Simulation summary

| Compound | Space group | System | Method | Remark | Result |
|---|---|---|---|---|---|
| La2PtAs2 | P63/mmc | - | SevenNet-l3i5 (machine-learned potential) | - | formation energy from the elements -1.40 eV/atom |
| Cd3Zn4SSe6 | Cm | - | MS0 | - | calculated band gap E_g 1.32 eV |
| ScSeO | P-1 | - | HSE06 | - | formation energy from the elements -2.42 eV/atom |
| CsMnFeCl6 | P-31m | - | WC | doubtful: it includes the strain energy of another functional's geometry | configurational energy (P312 ordering taken as zero) -8.064 meV atom⁻¹ |
| Ca2Au5Al2 | P4/mmm | biaxial ε_∥ = +0.5%, (100) plane | MS2 | doubtful | density of states N(E) averaged over approximately E_F ± 0.2 eV 0.419 states/eV per atom |
| Ru4NiAl5 | C2/m | +3% strain along [010], no Poisson relaxation | HSE06 | - | density of states N(E) averaged over approximately E_F ± 0.2 eV 0.243 states/eV per atom; ΔE vs. the undeformed cell 13.10 meV atom⁻¹; σ_uniaxial (tensile > 0) 10.59 GPa |
| rhombohedral Lu6MoO12 | R-3 | -1% uniaxial strain along [0001] | r2SCAN | - | ΔE vs. the undeformed cell 1.216 meV atom⁻¹; σ_uniaxial (tensile > 0) -2.504 GPa |
| Ti2TaVGe2 | Immm | - | MACE-MPA-0 (machine-learned potential) | - | shear modulus (VRH average) 68.49 GPa; VRH Young's modulus 178.2 GPa; Voigt-Reuss-Hill Poisson ratio ν_VRH 0.301; longitudinal wave velocity of the polycrystalline aggregate 5.435 km s⁻¹; transverse elastic wave velocity in the polycrystal 2.900 km s⁻¹; θ_D^el 382.2 K |